VASP (HSE06 single points, Freysoldt) run on complex of one Mg impurity and an adjacent vacancy (CN = 4 vacant site) in polar-phase HfO2 with Δμ(O) = −3 eV (remark: Fermi level 2 eV below the conduction edge) finished: formation energy = 2.58 eV